Simulation summary

1. InS, sheet, -1.5% uniaxial strain in its plane, at right angles to a shortest lattice vector: PBEsol CBM depth below vacuum 4.42 eV